First-principles data

formula	symmetry	system	functional	result
orthorhombic Co2CaO4	Pnma, #62	uniaxial strain ε = -1% along [100]	DFT-r2SCAN	d_max from Ca to its first coordination shell 2.397 Å; mean transverse strain ε_trans 0.226 %
orthorhombic calcium titanate	Pnma, #62	uniaxial strain ε = -0.5% along [001]	DFT-PBEsol	d_max from Ca to its first coordination shell 2.650 Å; mean transverse strain ε_trans 0.142 %
orthorhombic YbCa	Pmmn, #59	-	DFT-PBEsol	d_max from Ca to its first coordination shell 3.829 Å
orthorhombic Ca2Li2SbAs	Pmm2, #25	uniaxial strain ε = -1.2% along [100]	DFT-PBE	d_max from Ca to its first coordination shell 3.471 Å; mean transverse strain ε_trans 0.152 %